With r2SCAN+U, we obtain for trigonal rubidium cerium magnesium bromide RbCeMgBr$_6$ (space group P$\bar{3}$1c) a volume magnetization μ$_{0M}$ of 0.034 T.
Calculations on monoclinic yttrium aluminum silicide Y$_2$AlSi (space group P2$_1$/m) with DFT (r2SCAN) yield an E$_f$ of -0.73 eV/atom.
Calculations on tetragonal intermetallic Ru$_2$AuGa$_3$ (space group P4/mmm) with DFT (r2SCAN) yield an interband imaginary permittivity ε″ at 3 eV of 11 and an interband imaginary permittivity ε″ at 5 eV of 11.
Calculations on tetragonal intermetallic YMg$_4$Rh$_5$ (space group P4/mmm) with DFT (r2SCAN) yield an average Bader charge of Y of 1.53 e, an average Bader charge of Mg of 1.58 e and an average Bader charge of Rh of -1.57 e.
Calculations on Zr(H2PO4)(PO4)·2H2O (space group P21) with hybrid DFT (HSE06) yield a calculated min. direct gap of 6.54 eV and a calculated electronic band gap E$_g$ with SOC included of 6.51 eV.
Calculations on Pt7Zn12 (space group Pbam) with DFT (r2SCAN) yield an interband imaginary permittivity ε″ at 3 eV of 9.1 and an interband imaginary permittivity ε″ at 5 eV of 9.3.
Calculations on tetragonal intermetallic PaCo$_2$Ir (space group P4/mmm) with DFT (r2SCAN) yield a real part of the dielectric function at 633 nm of 19 and an imaginary dielectric function ε$_2$(633 nm) of 21.
Calculations on orthorhombic intermetallic Dy$_6$Co$_2$Al (space group Immm) with DFT (r2SCAN) yield a C44 of 30.4 GPa, a C55 of 26.0 GPa and a C66 of 30.9 GPa.
With r2SCAN shifted to the HSE06 gap + SOC, we obtain for tetragonal Na$_5$At$_4$Cl (space group I4/mmm) a refractive index at 589 nm (E ⊥ c) of 2.05 and a refractive index n in the crystallographic c direction at λ = 589 nm of 2.04.
Calculations on rhombohedral NaBO$_2$ (space group R$\bar{3}$c) with DFT (r2SCAN) yield an average Bader charge of Na of 0.89 e, an average Bader charge of B of 2.40 e and an average Bader charge of O of -1.65 e.
With DFT (r2SCAN), we obtain for trigonal cesium potassium rhodium fluoride CsKRhF$_6$ (space group P312) a volume magnetization μ$_{0M}$ of 0.059 T.
Calculations on orthorhombic intermetallic InBi (space group Immm) with r2SCAN+rVV10 yield a bare plasma frequency ω$_{pl}$ of 7.80 eV, a Fermi velocity v$_F$ (rms) of 12.9 ×10⁵ m/s, a resistivity–mean free path product (ρλ) of 11.0 ×10⁻¹⁶ Ω m², a minimum plasma energy ħω_p of 7.47 eV, a largest principal plasma frequency of 8.15 eV and a ρ$_{0λ}$ along the best axis of 10.3 ×10⁻¹⁶ Ω m².